DFT results

r2SCAN+rVV10//rev-vdW-DF2 run on CH₃C(CH)CH₂ + O → CH₃C(CH)CH + OH reaction with all species adsorbed on Mo(110) (remark: the same calculation in rev-vdW-DF2 missed its lab check) finished: activation barrier from reactants adsorbed at infinite separation = 1.34 eV
optB88-vdW//rev-vdW-DF2 run on reaction MoCl5* + H* → MoCl4* + HCl* on Si-terminated tetragonal MoSi2(112) precovered with 7.3 H per nm², 1.24 nm² of surface per periodic cell (remark: the same calculation in rev-vdW-DF2 missed its lab check on clean surfaces' barriers; the layer rearranges into a higher form than its reference, and a lower one may exist; it may split as it lands; the surface itself rearranges; the barrier may be too low, as DFT didn't follow the whole path; DFT didn't follow the whole path) finished: activation barrier from reactants adsorbed at infinite separation = 1.91 eV
r2SCAN+rVV10//rev-vdW-DF2 run on reaction of adsorbed WOF₄ with adsorbed H to form adsorbed WOF₃ and adsorbed HF on the Si-terminated (112) surface of WSi₂ in the tetragonal structure (remark: the same calculation in rev-vdW-DF2 missed its lab check) finished: activation barrier from reactants adsorbed at infinite separation = 1.60 eV
optB88-vdW//rev-vdW-DF2 run on reaction TiBr4* + SiCl3* → TiBr3* + SiBrCl3* on Si-terminated TiSi(210) (axes b < c < a) (remark: the same calculation in rev-vdW-DF2 missed its lab check; close to its periodic image, so may depend on the cell's size; a lower path, on which other bonds change too, may exist; the barrier may be too low, as DFT didn't follow the whole path) finished: activation barrier from reactants adsorbed at infinite separation = 1.72 eV
optB88-vdW//rev-vdW-DF2 run on elementary step cyclo[C(C(CH)(CH₃))CHCHC(CH₃)CHCH]* + O* -> cyclo[C(C(CH)(CH₃))CHCHC(CH₂)CHCH]* + OH* on the Ru(10-11) surface (remark: the same calculation in rev-vdW-DF2 missed its lab check) finished: activation barrier from reactants adsorbed at infinite separation = 1.29 eV
RPBE//rev-vdW-DF2 run on the reaction CH2C(O)CCHCHC* + O* → CHC(O)CCHCHC* + OH* on Rh(211) finished: activation barrier from reactants adsorbed at infinite separation = 1.45 eV
optB88-vdW//rev-vdW-DF2 run on the reaction hfac* + HCOOH* → Hhfac* + HCOO* on Ir(211), Hhfac: hexafluoroacetylacetone (enol), hfac: hexafluoroacetylacetonate (remark: the same calculation in rev-vdW-DF2 missed its lab check) finished: activation barrier from reactants adsorbed at infinite separation = 0.36 eV
r2SCAN+rVV10//rev-vdW-DF2 run on the reaction AlH(CH3)2Cl* + Ti(CH3)Cl2* → Al(CH3)2Cl* + TiH(CH3)Cl2* on Al-terminated Al3Ti(110) (remark: the same calculation in rev-vdW-DF2 missed its lab check; may include the slab's own magnetism; the program warned about an electronic state; only an estimate, as no saddle converged) finished: activation barrier from reactants adsorbed at infinite separation = 0.97 eV
optB88-vdW//rev-vdW-DF2 run on WO₂(CH₃)Cl + H → WO₂Cl + CH₄ reaction with all species adsorbed on W(110) (remark: the same calculation in rev-vdW-DF2 missed its lab check; the saddle is only one stage's, and another may be higher; DFT didn't follow the whole path) finished: activation barrier from reactants adsorbed at infinite separation = 1.42 eV
r2SCAN+rVV10//rev-vdW-DF2 run on CH₂CHCHO + O → CHCHCHO + OH reaction with all species adsorbed on Cu(111) (remark: the same calculation in rev-vdW-DF2 missed its lab check) finished: activation barrier from reactants adsorbed at infinite separation = 1.11 eV
r2SCAN+rVV10//rev-vdW-DF2 run on step in which adsorbed TaBr₅ and adsorbed AlCl₂ react to give adsorbed TaBr₄ and adsorbed AlBrCl₂ on Al-terminated Al₃Ta(110) (remark: the same calculation in rev-vdW-DF2 missed its lab check; further bonds break past the saddle) finished: activation barrier from reactants adsorbed at infinite separation = 0.12 eV
r2SCAN+rVV10//rev-vdW-DF2 run on CNC(CH₃)NC + O → CNC(CH₂)NC + OH reaction with all species adsorbed on Co(0001) (remark: the same calculation in rev-vdW-DF2 missed its lab check) finished: activation barrier from reactants adsorbed at infinite separation = 1.26 eV